gaseous LaCl2Br, name: bromodichlorolanthanum by ωB97X-D3(BJ) -> harmonic wavenumber (mode 1 of 6 in ascending order) 19 cm-1, harmonic wavenumber (mode 2 of 6 in ascending order) 59 cm-1, harmonic wavenumber (mode 3 of 6 in ascending order) 71 cm-1, harmonic wavenumber (mode 4 of 6 in ascending order) 239 cm-1, harmonic wavenumber (mode 5 of 6 in ascending order) 334 cm-1, harmonic wavenumber (mode 6 of 6 in ascending order) 347 cm-1
4H-silicon carbide (space group P6₃mc, hexagonal), v_{Si}-mediated Ge_{Si} diffusion, path: the lowest for long-range travel within one plane, charge -2 by DFT-HSE06 (remark: a rival form or path lies close; the pair may not be bound; not checked against measurements) -> migration volume (positive if pressure raises the barrier) -1.1 Å³